DFT results

Q: What does hybrid DFT (HSE06) give for CaSiF6 in P312?
A: The theoretical smallest direct band-gap energy Eg,dir is 10.26 eV.

Task: estimate the hybrid DFT (HSE06) result for PaTl3Se4 in I-43m, No. 217.
Answer: theoretical smallest direct band-gap energy Eg,dir 1.34 eV

Q: What does r2SCAN+rVV10 give for Ga2LiBrCl6 in C2, No. 5?
A: The theoretical smallest direct band-gap energy Eg,dir is 4.83 eV.

Q: What does hybrid DFT (HSE06) give for alpha-AlPO4?
A: The theoretical smallest direct band-gap energy Eg,dir is 7.74 eV and the crystal density is 2.51 g cm⁻³.
Measurements on it find a density of 2.56 g/cm³ (berlinite).

Q: What does hybrid DFT (HSE06) give for AlLuSe3 in P21/m, No. 11?
A: The theoretical smallest direct band-gap energy Eg,dir is 2.75 eV.

Q: What does hybrid DFT (HSE06) give for CsAg3S2 in C2/m?
A: The theoretical smallest direct band-gap energy Eg,dir is 1.32 eV.

Q: What does hybrid DFT (HSE06) give for In2GeP2 in Imm2, No. 44?
A: The theoretical smallest direct band-gap energy Eg,dir is 1.10 eV.

Q: What does r2SCANh give for FrAuO2 in Cmcm?
A: The theoretical smallest direct band-gap energy Eg,dir is 3.26 eV, the crystal density is 7.28 g cm⁻³ and the E_hull (compound itself excluded from the hull) is -135 meV per atom.